r2SCAN+rVV10 with HSE06 band edges predicts that the Au (110) (Fm$\bar{3}$m)/InGaP$_{2}$ (100) (P$\bar{4}$m2) [zincblende (110)] interface (remark: this method failed a lab check: a barrier's change between two metals on one substrate) has an n-type Schottky barrier height of 1.02 eV and a p-type Schottky barrier height of 0.762 eV.

r2SCAN+rVV10 gives R-3m Pt3Te4(0001) on R-3m KLuS2(0001) (remark: this method failed a lab check: work of separation) a W$_{sep}$ of 0.395 J m⁻².

r2SCAN+rVV10 gives Fm-3m Pt(111) on P63/mmc Ta2AlC(0001) a W$_{sep}$ of 6.18 J m⁻², a shortest distance across the interface of 2.53 Å and a contact potential difference Φ(Pt) − Φ(Ta$_{2}$AlC) of 0.645 eV.

r2SCAN+rVV10 with HSE06 band edges gives Pm-3m Ca3SnO(110) on I-42d CuInSe2(110) a valence band step from CuInSe$_{2}$ to Ca$_{3}$SnO of 1.67 eV and a conduction band step from CuInSe$_{2}$ to Ca$_{3}$SnO of 1.17 eV.

r2SCAN+rVV10 predicts that Fm-3m Pd(111) on R-3m LiRhO2(0001) has a shortest distance across the interface of 2.45 Å and a potential step due to the interface dipole of 2.76 eV.

r2SCAN with HSE06 band edges predicts that RhGe/Si (110) has an n-type Schottky barrier height of 0.627 eV and a p-type Schottky barrier height of 0.492 eV.

r2SCAN+rVV10 with HSE06 band edges predicts that a film of C (100) (Fd$\bar{3}$m) on ZnO (10$\bar{1}$0) (P6$_{3}$mc), coincidence cell 3 has a valence band step from ZnO to C of 1.54 eV and a conduction band step from ZnO to C of 4.32 eV.

r2SCAN+rVV10 predicts that Mg2 Se1 Te1 (R3m, no. 160) has a formation energy from the elements of -1.21 eV/atom.

an optimally tuned hybrid predicts that monazite-type CaSO$_{4}$ (P2$_{1}$/c, no. 14) has a calculated bandgap energy of 10.29 eV.

r2SCAN+rVV10 predicts that Fe (110) on BaO-terminated BaZrO$_{3}$ (001) (remark: this method failed a lab check: a work of adhesion's change between two substrates) has a W$_{sep}$ of 0.990 J m⁻², a work of adhesion (capped at twice the metal surface energy) of 0.990 J m⁻² and a contact angle (CA) of 131 deg.

r2SCAN+rVV10 with HSE06 band edges gives I-42d AgGaS2(110) on I-42d MgGeP2(110) a valence band step from MgGeP$_{2}$ to AgGaS$_{2}$ of -0.400 eV and a conduction band step from MgGeP$_{2}$ to AgGaS$_{2}$ of -0.215 eV.

r2SCAN+rVV10 gives Fm-3m Au(111) on R-3m PtCoO2(0001), fit 3 a W$_{sep}$ of 3.85 J m⁻², a shortest distance across the interface of 2.57 Å and a contact potential difference Φ(Au) − Φ(PtCoO$_{2}$) of -0.0148 eV.